formula, symmetry, case, functional, theoretical bandgap [eV], expt.
NiMn, Pmmn, -, r2SCAN+rVV10, 0.00, "NiMn (L1_0, P4/mmm): band gap 0 eV (a metal, no gap)"
trigonal LiAlTe₂, "P3̄m1, trigonal", -, r²SCAN, 0.93, -
rhombohedral MgHg₃SeTe₃, "R3m, rhombohedral", "+1.6% equibiaxial strain in (0001), other strain components zero", r²SCAN, 0.00, -
tetragonal ZnGa₂Se₄, "P4̄2m, tetragonal", -, TASK, 2.44, "ZnGa2Se4 (phase not stated): band gap 2.2 eV (298 K, approximate; structure uncertain)"
tetragonal Cd₃ZnSe₄, "I4̄2m, tetragonal", -, GGA-PBEsol, 0.61, -
monoclinic Ag₂In₂SeS₃, "C2, monoclinic", "+1.5% equibiaxial strain in (001), other strain components zero", HSE, 1.35, -
monoclinic La₂Hf₂O₇, "C2/m, monoclinic", in the La₂Ti₂O₇ lattice, RS-DDH, 6.08, "La2Hf2O7 (pyrochlore, Fd-3m): optical gap 5.55 eV (film, indirect, annealed at 950 C, transmittance Tauc plot)"
rhombohedral GaAl₃AsSb₃, "R3m, rhombohedral", "uniaxial ε_[11̄00] = +3%, ε_⊥ = 0", PBEsol0, 1.23, -